Computed values

compound	space group	functional	remark	highest zone-center phonon frequency [cm-1]
AlGaP₂	P4̄m2	PBE	without LO-TO splitting	423